Simulation summary

formula & space group & case & theory & result \\
\hline
trigonal Co$_{2}$AuCu$_{3}$Sn$_{6}$ & #149 & Ni at the Co position ($\mathrm{Ni_{Co}}$) (next to 2 Cu and 6 Sn), 1 out of 6 & WC & density of states within about 0.4 eV of the Fermi energy 0.518 states/eV per atom \\
FeNiZn2 & P4mm & - & DFT (PBEsol) & density of states within about 0.4 eV of the Fermi energy 0.558 states/eV per atom; DOS spin polarization near E$_{F}$ -15.76 %; max. atomic spin moment m$_{s}$ 2.354 μ_B \\
orthorhombic RaSr$_{2}$PdO$_{5}$ & #71 & - & r2SCAN meta-GGA & density of states within about 0.4 eV of the Fermi energy 0.304 states/eV per atom \\
tetragonal SrNi$_{2}$Si$_{2}$N & #139 & - & optB86b-vdW & density of states within about 0.4 eV of the Fermi energy 0.354 states/eV per atom \\
InTe & Fm-3m & Pt substituting for In, 1 in 16 & DFT (PBEsol) & density of states within about 0.4 eV of the Fermi energy 0.414 states/eV per atom \\
Y2AuZn5 & P21/m & neutral Y-on-Au antisite, 32-atom cell & TM & density of states within about 0.4 eV of the Fermi energy 0.568 states/eV per atom \\
hexagonal Ta$_{5}$CN$_{4}$ & #187 & - & r2SCAN meta-GGA & density of states within about 0.4 eV of the Fermi energy 0.303 states/eV per atom \\
rhombohedral Mo$_{2}$GaC & #160 & N at the C position ($\mathrm{N_{C}}$), 1 out of 7 & HSE06 hybrid DFT & density of states within about 0.4 eV of the Fermi energy 0.436 states/eV per atom \\
tetragonal W$_{4}$IrCuAl$_{10}$ & #123 & - & r2SCAN meta-GGA & density of states within about 0.4 eV of the Fermi energy 0.313 states/eV per atom \\
tetragonal La$_{2}$YGaN & #123 & - & HSEsol & density of states within about 0.4 eV of the Fermi energy 0.377 states/eV per atom \\
monoclinic CaPt$_{4}$Au$_{8}$ & #12 & neutral Au vacancy ($\mathrm{V_{Au}}$) (next to 5 Au, 1 Ca and 4 Pt), supercell of 26 atoms & r2SCAN meta-GGA & density of states within about 0.4 eV of the Fermi energy 0.442 states/eV per atom \\
hexagonal TiMo$_{2}$TaS$_{8}$ & #187 & neutral Ta antisite on the Mo site ($\mathrm{Ta_{Mo}}$), supercell of 36 atoms & vdW-DF2 & density of states within about 0.4 eV of the Fermi energy 0.435 states/eV per atom \\
monoclinic Sc$_{5}$AsTe$_{5}$ & #12 & - & r2SCAN meta-GGA & density of states within about 0.4 eV of the Fermi energy 0.403 states/eV per atom \\
W2VSnS8 & Imm2 & - & MS-B86bl & density of states within about 0.4 eV of the Fermi energy 0.218 states/eV per atom; DOS spin polarization near E$_{F}$ 31.79 %; max. atomic spin moment m$_{s}$ 1.301 μ_B \\
Sc3GaO & P63/mmc & Sn substituting for Ga, 1 in 6 & DFT (PBEsol) & density of states within about 0.4 eV of the Fermi energy 0.799 states/eV per atom \\
tetragonal Au$_{2}$CuAlTe$_{4}$ & #121 & Sn at the Cu position ($\mathrm{Sn_{Cu}}$), 1 out of 4 & PBEsol+D3 & density of states within about 0.4 eV of the Fermi energy 0.469 states/eV per atom \\
monoclinic AgCu$_{8}$In$_{3}$ & #8 & neutral In vacancy ($\mathrm{V_{In}}$) (next to 1 Ag, 12 Cu and 3 In), supercell of 36 atoms & DFT-LDA & density of states within about 0.4 eV of the Fermi energy 0.353 states/eV per atom \\
orthorhombic La$_{4}$NiPdN$_{4}$ & #65 & - & r2SCAN meta-GGA & density of states within about 0.4 eV of the Fermi energy 0.287 states/eV per atom; shear modulus (VRH average) 53.77 GPa; Young's modulus (Voigt–Reuss–Hill average) 140.1 GPa; ΔH$_{mix}$ relative to La$_{2}$NiN$_{2}$ (I4/mmm) and La$_{2}$PdN$_{2}$ (I4/mmm) 11.36 meV atom⁻¹; Poisson's ratio (Voigt–Reuss–Hill average) 0.303; aggregate compressional wave velocity V$_{P}$ 5.073 km/s \\
tetragonal Ir$_{4}$Cu & #87 & Ag at the Ir position ($\mathrm{Ag_{Ir}}$), x_Ag = 25% & rev-vdW-DF2 & density of states within about 0.4 eV of the Fermi energy 1.012 states/eV per atom \\
monoclinic TaTi$_{3}$Cu$_{6}$Ga$_{2}$ & #8 & - & vdW-DF-C09 & density of states within about 0.4 eV of the Fermi energy 0.980 states/eV per atom; DOS spin polarization near E$_{F}$ 0.72 %; max. atomic spin moment m$_{s}$ 0.591 μ_B \\
Ag6NiF8 & R-3 & - & DFT (PBEsol) & density of states within about 0.4 eV of the Fermi energy 0.364 states/eV per atom; DOS spin polarization near E$_{F}$ -50.37 %; max. atomic spin moment m$_{s}$ 1.664 μ_B \\
monoclinic YZr$_{5}$N$_{6}$ & #12 & neutral Zr vacancy ($\mathrm{V_{Zr}}$) (site 2 of 3), supercell of 36 atoms & SG4 & density of states within about 0.4 eV of the Fermi energy 0.256 states/eV per atom \\
rhombohedral Ge$_{3}$Te$_{4}$ & #166 & - & r²SCAN+rVV10 & density of states within about 0.4 eV of the Fermi energy 0.482 states/eV per atom \\
monoclinic HfPt$_{7}$ & #12 & neutral Hf vacancy ($\mathrm{V_{Hf}}$), supercell of 32 atoms & r2SCAN meta-GGA & density of states within about 0.4 eV of the Fermi energy 0.865 states/eV per atom \\